compound & symmetry & system & theory & remark & result \\
\hline
γ-TiAl & P4/mmm, no. 123 & (110) surface, 12.0-Å-thick slab & LDA (VWN) & - & N(E) within ~0.2 eV of E$_{F}$ 0.970 states/eV per atom \\
NbMo2 & P-3m1 & - & r²SCAN+rVV10 & - & N(E) within ~0.2 eV of E$_{F}$ 0.504 states/eV per atom \\
Hf3Co2Ge3 & Cmcm & (001) surface, 19.7 Å film & DFT (PBE) & - & N(E) within ~0.2 eV of E$_{F}$ 0.712 states/eV per atom \\
ordered Cs$_{0.5}$Rb$_{0.5}$ & P2$_{1}$/m, no. 11 & (010) surface, 8.4-Å-thick slab & DFT (PBEsol) & doubtful: the k-mesh, or the interpolation on it, may be too coarse & N(E) within ~0.2 eV of E$_{F}$ 0.963 states/eV per atom \\
Nb$_{2}$Mo$_{3}$ intermetallic & - & (100)-cut slab, around 13 Å thick, {211} surface in the parent cubic setting, substitutional Re on the outermost Mo sites & WC & - & N(E) within ~0.2 eV of E$_{F}$ 0.732 states/eV per atom \\
TaC & - & (110) film, about 8 Å thick, with Zr for the outermost Ta & DFT (PBEsol) & - & N(E) within ~0.2 eV of E$_{F}$ 0.439 states/eV per atom \\
cadmium oxide (CdO) & - & (10-10)-cut slab, approximately 12 Å thick, with Cu on the outermost Cd sites & vdW-DF-C09 & - & N(E) within ~0.2 eV of E$_{F}$ 0.414 states/eV per atom; spin polarization near E$_{F}$ -6.00 %; maximum atom-resolved spin moment 0.125 μ_B \\
ordered Si$_{2.5}$Ge$_{1.5}$C & I-4m2, no. 119 & (100) surface, 7.2-Å-thick slab & vdW-DF-cx & - & N(E) within ~0.2 eV of E$_{F}$ 0.192 states/eV per atom \\
LaPd$_{2}$In intermetallic & P6$_{3}$/mmc, no. 194 & (10-10) surface, 4.0-Å-thick slab & r2SCAN meta-GGA & - & N(E) within ~0.2 eV of E$_{F}$ 0.690 states/eV per atom \\
vanadium tin sulfide (VSnS$_{4}$) & C2/m, no. 12 & two-dimensional crystal, 2-layer stack & PW91 & - & N(E) within ~0.2 eV of E$_{F}$ 0.417 states/eV per atom; spin polarization near E$_{F}$ 59.50 %; maximum atom-resolved spin moment 0.694 μ_B \\
ordered Hf$_{0.5}$Ti$_{0.5}$Ge$_{0.5}$Si$_{1.5}$ & C2, no. 5 & (100) surface, 4.3-Å-thick slab & DFT (PBE) & - & N(E) within ~0.2 eV of E$_{F}$ 0.524 states/eV per atom \\
EuB6 & Pm-3m & (110) surface, 8.8 Å film & DFT (PBEsol) & doubtful & N(E) within ~0.2 eV of E$_{F}$ 0.519 states/eV per atom; spin polarization near E$_{F}$ 62.73 % \\
face-centered tetragonal In & - & (001) surface, 9.1-Å-thick slab & DFT (PBE) & doubtful & N(E) within ~0.2 eV of E$_{F}$ 0.564 states/eV per atom \\
ordered Hf$_{0.8}$Zr$_{0.2}$C & C2/m, no. 12 & (100) surface, 14.1-Å-thick slab & r2SCAN meta-GGA & - & N(E) within ~0.2 eV of E$_{F}$ 0.354 states/eV per atom \\
rock salt InAs & Fm-3m, no. 225 & (001) surface, 14.1-Å-thick slab & DFT (PBEsol) & - & N(E) within ~0.2 eV of E$_{F}$ 0.595 states/eV per atom \\
titanium molybdenum carbide (TiMoC) & P3m1, no. 156 & - & DFT (PBEsol) & - & N(E) within ~0.2 eV of E$_{F}$ 0.644 states/eV per atom; average v$_{F}$ 2.077 10⁵ m/s \\